Calculated properties

Calculations on SiH₂N(C(CH₃)(NCH₃))(CH₃) at the Co/Si-terminated CoSi(100) surface with rev-vdW-DF2 yield a length of the N–Si bond in the adsorbed state of 1.97 Å and a length of the Si–H bond in the adsorbed state of 1.51 Å.
With rev-vdW-DF2, we obtain for SiI2N(C(CH3)(NCH(CH3)2))(CH(CH3)2) adsorbed on Ni-terminated δ-Ni2Si(100) (axes b < a < c) a length of the N–Si bond in the adsorbed state of 1.76 Å and a longest Si-I bond length in the adsorbate of 2.75 Å.
Calculations on SiClN(C(CH3)(NCH3))(CH3) adsorbed on Ni/Si-terminated NiSi(010) (axes b < a < c) with rev-vdW-DF2 (remark: some starts fell apart, so it may be short-lived) yield a length of the N–Si bond in the adsorbed state of 1.76 Å and a length of the Si–Cl bond in the adsorbed state of 2.12 Å.